Simulation summary

MgCdZn6O8 in Cm
functional: PBE
remark: doubtful: it includes the strain energy of another functional's geometry
mixing energy relative to MgZn3O4 and CdZn3O4 in the Pm structure: 2.875 meV/atom